First-principles data

We ran HSE06 on a pair made of a substitutional silicon impurity and a native carbon interstitial (Si_C–C_i) in diamond (C) (charge +1, spin 1/2, about Cs symmetry, nucleus: C with 3 C at 1.30 to 1.44 Å, part of the defect and with the most spin) and found that its A_iso(¹³C) is 150 MHz, its anisotropic ¹³C HFC A_aniso (A∥ = A_iso + 2A_aniso) is 69.4 MHz, its spin-up minus spin-down electron count in the atom's Voronoi cell is 0.592 electrons, its s-orbital spin population in the atom's PAW sphere is 0.032 electrons and its p-orbital spin population in the atom's PAW sphere is 0.374 electrons. When molybdenum at the silicon position (Mo_Si) in 4H-SiC [P63mc, hexagonal] (4H polytype, charge 0, spin 1, on the quasi-cubic site of Si, about C3v symmetry, nucleus: C with 4 Si at 1.88 to 1.89 Å, 4.86 Å from the atom with the most spin, mean of 3 alike) is calculated with PBEsol on HSE06 geometries, the A_iso(¹³C) is 1.76 MHz, the anisotropic ¹³C HFC A_aniso (A∥ = A_iso + 2A_aniso) is 0.36 MHz and the spin-up minus spin-down electron count in the atom's Voronoi cell is 0.005 electrons.